First-principles data

Task: estimate the HSE12s result for the (100) surface of YCo2AlC (space group Cmcm) (7.6 Å film).
Answer: density of states within about 0.2 eV of the Fermi level 0.468 states/eV per atom

Q: What does GGA-PBEsol give for a slab model of the (10-10) surface of tin arsenide (about 10 Å thick, with Sb for the outermost As)?
A: The density of states within about 0.2 eV of the Fermi level is 0.448 states/eV per atom.

Task: estimate the r²SCAN result for BaGaAl (space group P-6m2, #187).
Answer: density of states within about 0.2 eV of the Fermi level 0.572 states/eV per atom and mean Fermi velocity 3.419 10⁵ m/s

Task: estimate the DFT-LDA result for the (11-20) surface of Zr4GaSnC2 (space group P-6m2, #187) (6.6 Å film).
Answer: density of states within about 0.2 eV of the Fermi level 0.699 states/eV per atom